Calculated properties

Task: estimate the DFT (LDA) result for monoclinic Hg4SeS3 in Pm (remark: doubtful: it includes the strain energy of another functional's geometry).
Answer: ΔH_mix relative to HgS (Pnma) and HgSe (Pnma) 5.202 meV per atom